Task: estimate the PBEsol+D3(BJ) result for Ag$_2$Ge$_2$Sr (I4/mmm, tetragonal) (remark: doubtful: it includes the strain energy of another functional's geometry).
Answer: formation energy -0.4 eV per atom

Q: What does DFT-PBE give for AlCsOS (Pmm2, orthorhombic)?
A: The formation energy is -1.5 eV per atom.

Q: What does PBE+U give for Cr$_2$Ga$_2$O$_7$Sr (C2/c, monoclinic)?
A: The formation energy is -2.4 eV per atom.

Task: estimate the MACE-MPA-0 (machine-learned potential) result for MgCuO₂ (P2₁/m).
Answer: formation energy -1.7 eV per atom

Q: What does MACE-MPA-0 (machine-learned potential) give for MoN$_5$Ti$_4$ (R$\bar{3}$m, rhombohedral)?
A: The formation energy is -1.5 eV per atom.

Measurements on AgNO3 (Pbca) find a formation enthalpy of -124.39 kJ/mol, or -0.25784 eV/atom (298.15 K).
Task: estimate the revTPSS result for AgNO3 (R3m) (remark: doubtful: it includes the strain energy of another functional's geometry).
Answer: formation energy -0.1 eV per atom

Q: What does DFT-r2SCAN give for CNbW (P3m1, trigonal) (remark: doubtful: it includes the strain energy of another functional's geometry)?
A: The formation energy is -0.4 eV per atom.

Q: What does MACE-MPA-0 (machine-learned potential) give for Fe2CoNi (P4mm) (remark: doubtful: it relaxed to a cell whose proportions differ from the given one's by over 8%)?
A: The formation energy is 0.0 eV per atom.

Task: estimate the PET-MAD-S 1.6 (machine-learned potential) result for ordered GaTe$_{0.25}$Se$_{0.75}$ (P$\bar{3}$m1, trigonal) (P-3m1 order with 0% unlike pairs) (remark: doubtful: it includes the strain energy of another functional's geometry).
Answer: formation energy -0.6 eV per atom

Task: estimate the DFT-PBEsol result for KLaO$_6$Sn$_2$ (I$\bar{4}$2m, tetragonal).
Answer: formation energy -2.2 eV per atom

Task: estimate the DFT-PBEsol result for La2Pd2Cd (P4/mbm).
Answer: formation energy -0.7 eV per atom

Task: estimate the DFT-PBEsol result for cubic strontium nickel tungstate (Fm$\bar{3}$m, cubic).
Answer: formation energy -2.4 eV per atom

Task: estimate the SCAN result for PtCu3As2 (P-4m2) (remark: doubtful: it includes the strain energy of another functional's geometry).
Answer: formation energy -0.1 eV per atom

Q: What does rev-vdW-DF2 give for BiSc$_3$Se$_2$Te$_4$ (R3m, rhombohedral)?
A: The formation energy is -1.1 eV per atom.

Q: What does DFT (LDA) give for N$_5$Sc$_4$Y (I4/m, tetragonal) (remark: doubtful: it includes the strain energy of another functional's geometry)?
A: The formation energy is -2.2 eV per atom.

Task: estimate the PBE+U result for F$_{12}$Na$_3$Ni$_4$Tl (Amm2, orthorhombic).
Answer: formation energy -2.5 eV per atom

Q: What does DFT-PBE give for ordered Al$_{0.25}$In$_{0.75}$P$_{0.5}$As$_{0.5}$ (Pm, monoclinic) (remark: doubtful: it includes the strain energy of another functional's geometry)?
A: The formation energy is -0.3 eV per atom.

Task: estimate the DFT-PBE result for BN$_3$ScY (Pm, monoclinic).
Answer: formation energy -1.0 eV per atom

As measured, Na2TeO3 (P21/c) has a formation enthalpy of -1003 kJ/mol.
Q: What does rev-vdW-DF2 give for sodium tellurite (Pma2, orthorhombic)?
A: The formation energy is -1.6 eV per atom.

Q: What does DFT (LDA) give for CaGeMg$_5$O$_2$Sn (Amm2, orthorhombic)?
A: The formation energy is -1.3 eV per atom.

Q: What does PW91 give for SiGe (P63/mmc)?
A: The formation energy is 0.4 eV per atom.

Task: estimate the DFT-PBEsol result for ordered Ag$_2$Ge$_{0.5}$Si$_{0.5}$Sb$_2$ (Amm2, orthorhombic).
Answer: formation energy 0.3 eV per atom

Q: What does PET-MAD-S 1.6 (machine-learned potential) give for AlCuNb$_2$ (Pmmm, orthorhombic)?
A: The formation energy is -0.1 eV per atom.

Q: What does PBEsol+D3(BJ) give for AsGaIn$_2$Sb$_2$ (Pmn2$_1$, orthorhombic) (remark: doubtful: it includes the strain energy of another functional's geometry)?
A: The formation energy is -0.1 eV per atom.